Simulation summary

BaSn(OH)6 (barium hydroxystannate) (space group P21/c)
functional: r²SCAN
static dielectric constant κ: 9.1

Cd2P3I (space group C2/c)
functional: r²SCAN
static dielectric constant κ: 16.6